Computed values

Crystal  Symmetry  Case  Method  Remark  Result
Cu4MgCaSi2Se6Te2  Cm, monoclinic  -  LDA  doubtful: it includes the strain energy of another functional's geometry  ΔH_mix relative to MgCu2SiSe3Te (Cm) and CaCu2SiSe3Te (Cm) 8.563 meV atom⁻¹
In6N2P3As  Cm, monoclinic  Si incorporated on the As sublattice (SiAs), 1 out of 4  r2SCAN+D4  -  substitutional energy 1.92 eV